Computed values

r2SCAN run on Ag_Co substitutional defect at the Σ11 (113) symmetric [1-10]-tilt grain boundary in fluorite CoSi2, one solute per 0.94 nm² of GB, occupying the most loosely packed Co site (remark: not checked against measurements) finished: segregation energy from substitutional solution in the CoSi2 bulk (negative when the solute is bound) = -0.72 eV
RPBE run on S substituting for Si at the coincidence interface of Si-terminated CoSi2(111) with β-Si3N4(0001), one solute atom per 0.49 nm², matched at 4:1 surface cells, rotated by 0°, Si3N4 strained by -1.2% and -1.2% (remark: not checked against measurements; an idealized interface, with no sites tried inside the Si3N4) finished: impurity segregation energy at the most favourable site with respect to a substitutional lattice site in bulk CoSi2 (negative = exothermic) = -0.07 eV
RPBE run on sulfur substituted for silicon at the coincidence interface between silicon-terminated CoSi2(111) and tantalum-terminated WC-structured TaN(0001), A = 0.86 nm² per solute, coincidence lattice of 7:12 surface meshes, azimuthal rotation 10.9°, TaN strained by -2.2% and -2.2% (remark: not checked against measurements; an idealized interface, with no sites tried inside the TaN) finished: impurity segregation energy at the most favourable site with respect to a substitutional lattice site in bulk CoSi2 (negative = exothermic) = -0.93 eV
r2SCAN run on Al substituting for Co at the coincidence interface of Si-terminated CoSi2(111) with Ti(0001), substituting on the most compressed Co site, one solute atom per 0.86 nm², matched at 7:12 surface cells, rotated by 10.9°, Ti strained by -2.2% and -2.2% (remark: not checked against measurements; an idealized interface, with no sites tried inside the Ti; the partner has distorted; the host has moments that may be an artifact; the interface was relaxed in a higher electronic state) finished: segregation energy from substitutional solution in the CoSi2 bulk (negative when the solute is bound) = 0.41 eV
r2SCAN run on Co replacing Si at the coincidence interface between Si-terminated CoSi2(111) and Si-terminated 3C-SiC(111), substituting on the most open Si site, one antisite atom per 1.10 nm², matched at 9:13 surface cells, rotated by 13.9°, SiC strained by 1.5% and 1.5% (remark: not checked against measurements; an idealized interface, with no sites tried inside the SiC; the antisite atom relaxes over 1 Å off that site) finished: segregation energy from substitutional solution in the CoSi2 bulk (negative when the solute is bound) = 0.47 eV